Simulation summary

rock-salt LaN (Fm-3m, No. 225), (100) surface
functional: r2SCAN meta-GGA
surface energy γ: 0.60 J m-2

Ag2GeS3 (Cmc21, No. 36), (100) surface
functional: r2SCAN meta-GGA
surface energy γ: 0.17 J m-2